First-principles data

TiSnSb (Fddd, no. 70), relaxed using the r2SCAN functional, a the shortest axis and c the longest by HSE06 -> product ρλ of resistivity and mean free path (constant mean free path, along a) 20.1 ×10⁻¹⁶ Ω m², product ρλ of resistivity and mean free path (constant mean free path, along b) 18.5 ×10⁻¹⁶ Ω m², product ρλ of resistivity and mean free path (constant mean free path, along c) 28.4 ×10⁻¹⁶ Ω m², product ρλ of resistivity and mean free path (constant mean free path, from the conductivity's mean over directions) 21.6 ×10⁻¹⁶ Ω m²
AlB2-type scandium diboride (P6/mmm, no. 191), r2SCAN-optimized geometry by r²SCAN -> product ρλ of resistivity and mean free path (constant mean free path, along a) 9.97 ×10⁻¹⁶ Ω m², product ρλ of resistivity and mean free path (constant mean free path, along c) 12.1 ×10⁻¹⁶ Ω m², product ρλ of resistivity and mean free path (constant mean free path, from the conductivity's mean over directions) 10.6 ×10⁻¹⁶ Ω m²
C11b TaNi2, r2SCAN-optimized geometry by r2SCAN + SOC (remark: the lattice has imaginary phonons at 295 K in one or more functionals) -> product ρλ of resistivity and mean free path (constant mean free path, along a) 12.4 ×10⁻¹⁶ Ω m², product ρλ of resistivity and mean free path (constant mean free path, along c) 16.5 ×10⁻¹⁶ Ω m², product ρλ of resistivity and mean free path (constant mean free path, from the conductivity's mean over directions) 13.5 ×10⁻¹⁶ Ω m²
Y6Pt13Ga4 (Im-3m, no. 229), r2SCAN-optimized geometry by HSE06 -> product ρλ of resistivity and mean free path (constant mean free path) 31.5 ×10⁻¹⁶ Ω m²
yttrium tritelluride (Cmcm, no. 63), r2SCAN-relaxed structure, a < c < b by HSE06 (remark: without dispersion, so weakly bound layers or chains may lie too far apart) -> product ρλ of resistivity and mean free path (constant mean free path, along a) 14.0 ×10⁻¹⁶ Ω m², product ρλ of resistivity and mean free path (constant mean free path, along b) 3620 ×10⁻¹⁶ Ω m², product ρλ of resistivity and mean free path (constant mean free path, along c) 14.0 ×10⁻¹⁶ Ω m², product ρλ of resistivity and mean free path (constant mean free path, from the conductivity's mean over directions) 20.9 ×10⁻¹⁶ Ω m²
MoSi2-type Ti2Pd (I4/mmm, no. 139), r2SCAN-optimized geometry by HSE06 -> product ρλ of resistivity and mean free path (constant mean free path, along a) 9.70 ×10⁻¹⁶ Ω m², product ρλ of resistivity and mean free path (constant mean free path, along c) 16.0 ×10⁻¹⁶ Ω m², product ρλ of resistivity and mean free path (constant mean free path, from the conductivity's mean over directions) 11.2 ×10⁻¹⁶ Ω m²
Ta2CrB2 (P4/mbm), r2SCAN structure by HSE06 -> product ρλ of resistivity and mean free path (constant mean free path, along a) 30.0 ×10⁻¹⁶ Ω m², product ρλ of resistivity and mean free path (constant mean free path, along c) 33.6 ×10⁻¹⁶ Ω m², product ρλ of resistivity and mean free path (constant mean free path, from the conductivity's mean over directions) 31.1 ×10⁻¹⁶ Ω m²
B2 nickel beryllide by TASK (remark: not checked against measurements; the lattice has imaginary phonons at 295 K in one or more functionals) -> product ρλ of resistivity and mean free path (constant mean free path) 7.37 ×10⁻¹⁶ Ω m²
barium titanium selenide (P6_3/mmc, no. 194), r2SCAN-optimized geometry by r2SCAN + SOC (remark: without dispersion, so weakly bound layers or chains may lie too far apart) -> product ρλ of resistivity and mean free path (constant mean free path, along a) 169 ×10⁻¹⁶ Ω m², product ρλ of resistivity and mean free path (constant mean free path, along c) 63.0 ×10⁻¹⁶ Ω m², product ρλ of resistivity and mean free path (constant mean free path, from the conductivity's mean over directions) 108 ×10⁻¹⁶ Ω m²
face-centered cubic lead by LAK (remark: not checked against measurements; the lattice has imaginary phonons at 295 K in one or more functionals) -> product ρλ of resistivity and mean free path (constant mean free path) 8.28 ×10⁻¹⁶ Ω m²
La3Ir2 (R-3, no. 148), r2SCAN-optimized geometry by LAK (remark: the structure isn't fully relaxed) -> product ρλ of resistivity and mean free path (constant mean free path, along a) 27.8 ×10⁻¹⁶ Ω m², product ρλ of resistivity and mean free path (constant mean free path, along c) 33.9 ×10⁻¹⁶ Ω m², product ρλ of resistivity and mean free path (constant mean free path, from the conductivity's mean over directions) 29.5 ×10⁻¹⁶ Ω m²
filled skutterudite LaOs4P12, r2SCAN-optimized geometry by PBEsol -> product ρλ of resistivity and mean free path (constant mean free path) 43.4 ×10⁻¹⁶ Ω m²
Ta2N (P-3m1), r2SCAN structure by HSE06 -> product ρλ of resistivity and mean free path (constant mean free path, along a) 12.1 ×10⁻¹⁶ Ω m², product ρλ of resistivity and mean free path (constant mean free path, along c) 7.43 ×10⁻¹⁶ Ω m², product ρλ of resistivity and mean free path (constant mean free path, from the conductivity's mean over directions) 9.99 ×10⁻¹⁶ Ω m²
NaPt3B (P6/mmm, no. 191), r2SCAN-optimized geometry by LAK -> product ρλ of resistivity and mean free path (constant mean free path, along a) 13.8 ×10⁻¹⁶ Ω m², product ρλ of resistivity and mean free path (constant mean free path, along c) 12.8 ×10⁻¹⁶ Ω m², product ρλ of resistivity and mean free path (constant mean free path, from the conductivity's mean over directions) 13.5 ×10⁻¹⁶ Ω m²
La4C5Cl2 (C2/m, no. 12), r2SCAN-optimized geometry with lattice parameters b < c < a by LAK -> product ρλ of resistivity and mean free path (constant mean free path, from the conductivity's mean over directions) 28.6 ×10⁻¹⁶ Ω m²
CrB-type calcium monosilicide (Cmcm, no. 63) by TASK (remark: not checked against measurements) -> product ρλ of resistivity and mean free path (constant mean free path, along a) 41.2 ×10⁻¹⁶ Ω m², product ρλ of resistivity and mean free path (constant mean free path, along b) 69.7 ×10⁻¹⁶ Ω m², product ρλ of resistivity and mean free path (constant mean free path, along c) 25.6 ×10⁻¹⁶ Ω m², product ρλ of resistivity and mean free path (constant mean free path, averaged over directions) 38.6 ×10⁻¹⁶ Ω m²